First-principles data

* bond scission of adsorbed W(C2H5)F3 that gives W(C2H5)F2* and F* on tungsten (110): rev-vdW-DF2 TS W···F distance (bond cleavage) 2.53 Å, rigid-slab imaginary frequency at the first-order saddle point, given as a positive number 240 cm^-1, Q_ads^TS (Bader, net) -1.22 e, zero-point energy contribution to the forward activation barrier -0.03 eV